ordered Si0.375Ge0.625 [Pmm2, orthorhombic], V(Ge)^0 center (site 3 of 4), in-plane biaxial strain of +0.75%, (100) orientation (pseudocubic {110}), 32-atom simulation cell, Ge-rich growth conditions by PBEsol (remark: doubtful) → defect formation energy 3.1 eV
ordered CdSe0.5Te0.5 [R3m, rhombohedral], Cd(Te)^0 center, 28-atom supercell, referenced to the pure elements by PBEsol (remark: doubtful) → defect formation energy 2.8 eV
GeBiSbTe4 [R3m, rhombohedral], V(Te)^0 center (next to 3 Ge and 3 Sb), 28-atom supercell, referenced to the pure elements by rev-vdW-DF2 → defect formation energy 2.1 eV
ordered Hf0.5Ti0.5Si2 [P2/c, monoclinic], Ti(Hf)^0 center, 24-atom supercell, referenced to the pure elements by SevenNet-l3i5 (machine-learned potential) → defect formation energy 0.0 eV
Pt3S2Se4 [C2/m, monoclinic], Se(S)^0 center, 27-atom supercell, referenced to the pure elements by LDA (remark: doubtful: it includes the strain energy of another functional's geometry) → defect formation energy 0.3 eV
TaWS2Se2 [P-6m2, hexagonal], Ta(W)^0 center, 24-atom supercell, referenced to the pure elements by PBE+D3(BJ) → defect formation energy -1.0 eV
ordered Sc0.5In0.5N [Amm2, orthorhombic], V(In)^0 center (site 2 of 3), 24-atom supercell, referenced to the pure elements by optB88-vdW (remark: doubtful: it includes the strain energy of another functional's geometry) → defect formation energy 4.2 eV
Ga2TeSe [P-6m2], neutral Se interstitial, 32-atom cell, from the pure elements by PBE+D3(BJ) (remark: doubtful) → defect formation energy 0.7 eV